Calculated properties

At the DFT-r2SCAN level, amorphous 79Al2O3–21Y2O3 (mol%) (remark: a learned potential made the glass) shows a static dielectric constant of 10.324. According to r2SCAN+rVV10, a-Si0.65Al0.23Ba0.12O1.306N0.306 (remark: a learned potential made the glass) has a density of 3.087 g/cm³, a Young's modulus of 88.080 GPa, a mean coordination of the cations of 4.569, a mean bond length of 1.967 Å and a formation energy of -2.677 eV/atom.